DFT results

1. monoclinic bismuth ruthenium selenide (BiRuSe) [P2₁/c], holes in the valence band: r2SCAN + SOC (remark: The undoped crystal's own electrons and holes change the coefficient by 10 μV/K or more up to 10¹⁹ per cm³ at 600 K and up to 10²⁰ at 900 K, and the second set's often at heavier doping and lower temperature too. Those values, of which some even have their sign reversed, hang on the gap, and on giving electrons and holes the same relaxation time. r2SCAN usually makes a gap too narrow. HSE06 gives these bands a gap of 0.80 eV) thermoelectric power at 900 K and a carrier density of 1e+18 cm⁻³ -136 uV/K, thermoelectric power at 900 K and a carrier density of 1e+19 cm⁻³ -65 uV/K, thermoelectric power at 900 K and a carrier density of 1e+20 cm⁻³ 280 uV/K, thermoelectric power at 900 K and a carrier density of 1e+21 cm⁻³ 174 uV/K
2. BaY2PdO5 [P4/mbm], electrons: r2SCAN + SOC thermoelectric power at 900 K and a carrier density of 1e+18 cm⁻³ -821 uV/K, thermoelectric power at 900 K and a carrier density of 1e+19 cm⁻³ -623 uV/K, thermoelectric power at 900 K and a carrier density of 1e+20 cm⁻³ -424 uV/K, thermoelectric power at 900 K and a carrier density of 1e+21 cm⁻³ -222 uV/K